crystal & case & theory & remark & result \\
\hline
InAs (F-43m) with Pb on 6.25% of the In sites (1.1×10²¹ cm⁻³) & periodic array of neutral dopants, at the undoped r2SCAN+rVV10 lattice, no spin-orbit coupling & HSE06 on r2SCAN geometries & not checked against measurements; its carriers are neither clearly free nor bound & calculated Eg(doped) − Eg(undoped), taken between host-like band edges -0.250 eV \\
ZnTe (F-43m) with Cu on 6.25% of the Zn sites (1.1×10²¹ cm⁻³) & periodic array of neutral dopants, at the undoped r2SCAN+rVV10 lattice, no spin-orbit coupling & TASK on r2SCAN geometries & the same calculation in HSE06 missed its lab check & calculated Eg(doped) − Eg(undoped), taken between host-like band edges -0.160 eV \\
B-site-doped BAs (F-43m) with 5.7×10²⁰ Sn atoms per cm³ (1.56% of that sublattice) & periodic array of neutral dopants, at the undoped r2SCAN lattice, no spin-orbit coupling & TASK on r2SCAN geometries & the same calculation in HSE06 missed its lab check & calculated Eg(doped) − Eg(undoped), taken between host-like band edges -0.068 eV \\
CdS:I (wurtzite, P6₃mc) with I replacing 2.78% of the S atoms (5.5×10²⁰ cm⁻³) & periodic array of neutral dopants, at the undoped r2SCAN+rVV10 lattice, no spin-orbit coupling & r2SCAN & the same calculation in HSE06 missed its lab check & calculated Eg(doped) − Eg(undoped), taken between host-like band edges -0.002 eV \\
GaAs (F-43m) with F on 6.25% of the As sites (1.4×10²¹ cm⁻³) & periodic array of neutral dopants, at the undoped r2SCAN lattice, site symmetry mm2, no spin-orbit coupling & HSE06 on r2SCAN geometries & not checked against measurements; the host is distorted throughout the cell; other states lie between the host-like edges & calculated Eg(doped) − Eg(undoped), taken between host-like band edges 0.355 eV; calculated gap between occupied and unoccupied bands of the doped supercell at the sampled k-points 1.427 eV \\
Te-site-doped CdTe (F-43m) with 4.5×10²⁰ I atoms per cm³ (3.12% of that sublattice) & periodic array of neutral dopants, at the undoped r2SCAN+rVV10 lattice, no spin-orbit coupling & HSE06 on r2SCAN geometries & this method missed its lab check & calculated Eg(doped) − Eg(undoped), taken between host-like band edges -0.031 eV \\
substitutionally Al-doped MgZnO2 (Pmc21, 6.25% of Mg sites, 1.3×10²¹ cm⁻³) & ordered alloy, periodic array of neutral dopants, at the undoped r2SCAN lattice, no spin-orbit coupling & r2SCAN & the same calculation in HSE06 missed its lab check & calculated Eg(doped) − Eg(undoped), taken between host-like band edges -0.054 eV \\
C-doped GaP (F-43m, 6.25% of P sites substituted, 1.5×10²¹ cm⁻³) & periodic array of neutral dopants, at the undoped r2SCAN lattice, no spin-orbit coupling & LAK on r2SCAN geometries & the same calculation in HSE06 missed its lab check & calculated Eg(doped) − Eg(undoped), taken between host-like band edges 0.004 eV \\
P-site-doped AlP (F-43m) with 3.8×10²⁰ C atoms per cm³ (1.56% of that sublattice) & periodic array of neutral dopants, at the undoped r2SCAN lattice, no spin-orbit coupling & r2SCAN & the same calculation in HSE06 missed its lab check & calculated Eg(doped) − Eg(undoped), taken between host-like band edges -0.009 eV \\
In-site-doped InAs (F-43m) with 2.8×10²⁰ Hg atoms per cm³ (1.56% of that sublattice) & periodic array of neutral dopants, at the undoped r2SCAN+rVV10 lattice, no spin-orbit coupling & TASK on r2SCAN geometries & the same calculation in HSE06 missed its lab check & calculated Eg(doped) − Eg(undoped), taken between host-like band edges -0.058 eV \\
ZnTe (F-43m) with As on 1.56% of the Te sites (2.8×10²⁰ cm⁻³) & periodic array of neutral dopants, at the undoped r2SCAN+rVV10 lattice, no spin-orbit coupling & LAK on r2SCAN geometries & the same calculation in HSE06 missed its lab check & calculated Eg(doped) − Eg(undoped), taken between host-like band edges -0.041 eV \\
Li-doped ZnSe (F-43m, 6.25% of Zn sites substituted, 1.4×10²¹ cm⁻³) & periodic array of neutral dopants, at the undoped r2SCAN lattice, no spin-orbit coupling & TASK on r2SCAN geometries & the same calculation in HSE06 missed its lab check & calculated Eg(doped) − Eg(undoped), taken between host-like band edges 0.150 eV \\
InGaZnO4 (R3m) with Sc on 6.25% of the Ga sites (7.7×10²⁰ cm⁻³) & crystal with Ga and Zn in separate layers, periodic array of neutral dopants, at the undoped r2SCAN lattice, no spin-orbit coupling & r2SCAN & the same calculation in HSE06 missed its lab check & calculated Eg(doped) − Eg(undoped), taken between host-like band edges 0.077 eV \\
Zn-site-doped ZnTe (F-43m) with 2.8×10²⁰ Na atoms per cm³ (1.56% of that sublattice) & periodic array of neutral dopants, at the undoped r2SCAN+rVV10 lattice, no spin-orbit coupling & LAK on r2SCAN geometries & the same calculation in HSE06 missed its lab check & calculated Eg(doped) − Eg(undoped), taken between host-like band edges -0.021 eV \\
heavily Sb-doped diamond (Fd-3m, doping concentration 1.4 × 10²¹ cm⁻³, 0.781% of C lattice sites) & periodic array of neutral dopants, at the undoped r2SCAN lattice, no spin-orbit coupling & TASK on r2SCAN geometries & the same calculation in HSE06 missed its lab check & calculated Eg(doped) − Eg(undoped), taken between host-like band edges -0.178 eV \\
Zn-doped AlP (F-43m, 6.25% of Al sites substituted, 1.5×10²¹ cm⁻³) & periodic array of neutral dopants, at the undoped r2SCAN lattice, no spin-orbit coupling & TASK on r2SCAN geometries & the same calculation in HSE06 missed its lab check & calculated Eg(doped) − Eg(undoped), taken between host-like band edges -0.066 eV \\